DFT results

We ran HSE12s on the (001) surface of TaPt3Ni (C2/c) (8.9 Å film) and found that its work function φ is 5.1 eV.
We ran DFT-HSE06 on a (001)-oriented monoclinic Y$_6$AuAg$_5$ surface (No. 10) (7.6 Å thin film) and found that its work function φ is 3.2 eV.